At the DFT (PBE) level, a sheet of BiSb3S3Te3 (+1.5% biaxial strain in its plane) (remark: doubtful) shows an electron affinity of 4.41 eV.